crystal & space group & case & method & remark & result \\
\hline
β-silicon nitride & - & Bi replacing Si (Bi_Si), net spin moment: 1 μB for charge -2, 0 μB for charge -3 & HSE06 & it has rearranged away from the named sites; one vibration describes it poorly; such values missed their lab check & mean number of phonons emitted (Huang–Rhys factor) on relaxing in charge state -2 from the charge -3 geometry 32; ħω_eff, charge state q = -2, along the -2/-3 configuration coordinate 39 meV; mean number of phonons emitted (Huang–Rhys factor) on relaxing in charge state -3 from the charge -2 geometry 20; ħω_eff, charge state q = -3, along the -2/-3 configuration coordinate 42 meV; spectral width of the emission at T = 0 K (h⁺ capture, initial q = -3) 0.47 eV \\
bare Mo(110) versus methylated amorphous SiO2 (a model of SiOCH), with 2.8 Si-CH3 and 1.4 OH per nm² & - & initial uptake of tricarbonyl(2,3-dimethylbutadiene)ruthenium with no inhibitor, precursor at 10 Pa & transition-state theory on r2SCAN+rVV10 (no better than guessing on published processes) & this method missed its lab check on sticking probabilities; first steps on ideal surfaces, not a film's selectivity; one patch of a glass that a learned potential made; the limits are for a further step that takes 1 s or no time; the slab may have a lower form; this approach missed its lab check on selectivity; uptake on Mo(110) may be too high; uptake on SiOCH may be too low & lower limit of log10 of the uptake-rate ratio Mo(110)/SiOCH at 250 °C 12.0; lower limit of log10 of the uptake-rate ratio Mo(110)/SiOCH at 350 °C 11.1; log10(uptake rate on Mo(110) / uptake rate on SiOCH) at 250 °C, upper limit 13.6; log10(uptake rate on Mo(110) / uptake rate on SiOCH) at 350 °C, upper limit 13.7 \\
the gas-phase reaction CH3C(CH2)NH2 → CH2C(CH2)NH2 + H & - & - & PBE0-D3(BJ) & not checked against measurements & ΔH_298K of reaction 359.9 kJ mol⁻¹; entropy of reaction at 298 K and 1 bar 110 J/(mol K) \\
a-In–Ga–Zn–O with cation ratio In:Ga:Zn = 5:1:3 & - & 8 Ga atoms, quenched, defect-free, sample ID 2 & r2SCAN & not checked against measurements; a learned potential made the glass & initial-state Ga 1s core-electron binding energy (CEBE) relative to the mean of all Ga atoms, averaged across the 8 with bonds to 4 O 0.00 eV \\
glassy Al₃O₃N & - & one H2 molecule, at one supercell's bottleneck, ringed by 5 Al, 1 N and 4 O atoms and centred 1.59 Å from the nearest atom of the empty host, with a closest H–O contact of 1.40 Å & r2SCAN+rVV10 & not checked against measurements; a learned potential made the glass; for the intact gas, which may also react with the glass & E_TS − E_gas for permeation (TS: highest point of the easiest path through the glass, gas: free-gas reference state) 1.93 eV; E_a for diffusion (highest transition state on the easiest route through the glass vs. the most stable site) 1.90 eV; ΔE_ZPE for the barrier to permeation 0.20 eV \\
SiH₃ on the silicon-terminated IrSi(011) surface, Miller index referred to axes b < a < c & - & - & rev-vdW-DF2 & some starts fell apart, so it may be short-lived & shortest adsorbate-to-substrate Si–Ir bond distance 2.36 angstrom; shortest adsorbate-to-substrate H–Ir bond distance 1.72 angstrom; max. Si-H bond length (adsorbate) 1.78 angstrom \\
gas-phase dissociation CuF(dmap) → CuF + dmap & - & dmap: 1-dimethylamino-2-propoxo & PBE0-D3(BJ)//ωB97X-D3(BJ) & not checked against measurements & BDE(0 K) 3.40 eV \\
β-gallium oxide & - & H interstitial defect neighboring an O vacancy defect (Hᵢ–Vac_O), charge +1, at a 3-fold site of O, Cs symmetry, local vibrational mode: the only one, mainly a stretch of Ga-H & r2SCAN & the H fills the vacancy; the neighbours' giving way would lower it by roughly 2% & 1D anharmonic fundamental frequency along this mode 1598 cm⁻¹; anharmonic v = 0 → 2 transition wavenumber 3159 cm⁻¹; ν_anh(0→1) with D replacing H 1148 cm⁻¹; anharmonic isotopic frequency ratio ν_H/ν_D 1.393; percentage change in wavenumber from harmonic to anharmonic -2.8 % \\
H2 adsorbed on Ru(0001) precovered with 7.9 H per nm² & - & 1.02 nm² cell & rev-vdW-DF2 & - & Bader net charge Q_ads -0.03 e; work function change upon adsorption, ΔΦ -0.19 eV; highest harmonic wavenumber of the adsorbate 2466 cm⁻¹ \\
a-InGaZnO₄ obtained at a quenching rate of 270 K ps⁻¹ & - & In atom (bonded to 6 O at 2.10 to 2.26 Å), quenched, defect-free, sample ID 7 & LAK on r2SCAN geometries & such values missed their lab check, which had only other elements; a learned potential made the glass & quadrupole coupling constant C_Q of ¹¹⁵In 196 MHz \\
clean, distorted cubic TaN(100) surface & - & N atom (bonded to 2 C and Si, and to Ta of the surface; one of 2 alike) of intact adsorbed SiMe2(NMe2)2, adsorbate coverage of 0.65 per nm² & r2SCAN ΔSCF on r2SCAN+rVV10 geometries & not checked against measurements; the thin slab distorts; the surface is metastable, as it has a lower form; partly dissociated, with a bond stretched by over 18%; the slab is probably too thin, so it may be 0.4 eV off & initial-state part of the N 1s shift (relative to N bonded to 2 C and Si in gaseous SiMe2(NMe2)2, after adding the adsorbate-free surface's work function) 1.33 eV \\
sinoite (disilicon dinitride oxide) & - & H interstitial defect neighboring F replacing O (Hᵢ–F_O), charge -1, spin 1/2, about Cs symmetry, nucleus: O with 2 Si at 1.62 Å, 3.32 Å from the atom with the most spin & r2SCAN on HSE06 geometries & this charge is never the stable one & ¹⁷O NQCC -5.00 MHz; spin-up minus spin-down electron count in the atom's Voronoi cell 0.027 electrons \\
NaTl-type LiZn & Fd-3m, no. 227 & - & HSE06 & not checked against measurements & product of bulk resistivity and electron mean free path, ρ₀λ, for constant mean free path 8.42 ×10⁻¹⁶ Ω m² \\
oxygen vacancy in amorphous indium–gallium–zinc oxide (In:Ga:Zn atomic ratio 2:1:2) & - & sample average, E_F set to the CBM, μ = ½E(O₂) & HSE06 (relaxed in HSE06) & a learned potential made the glass; not checked against measurements & formation energy at the most stable site in charge state +2 1.80 eV; formation energy at the most stable site in charge state 0 2.30 eV \\
hexagonal Al1 C1 Ti2 & P6₃/mmc, no. 194 & H at a vacancy trap on the C sublattice, H coordinated by 6 Ti & PBEsol on rescaled r2SCAN geometries & not checked against measurements & binding energy E_b between the vacancy and the H interstitial (zero-point vibrations omitted, positive if binding is favourable) 0.43 eV; zero-point-corrected vacancy binding energy E_bind of interstitial H (ZPE from r2SCAN, positive when binding is favorable) 0.52 eV \\
monoclinic hafnium oxide & P2₁/c, no. 14 & Ru interstitial migration, path: the lowest for long-range travel within one plane, charge +1 & r2SCAN & the supercell may bias an open shell's anisotropy; not checked against measurements & strain derivative of the migration barrier for biaxial strain in the (001) plane (tensile positive) 73 meV/%; strain derivative of the migration barrier for uniaxial stress along [100] (tensile strain positive) -96 meV/% \\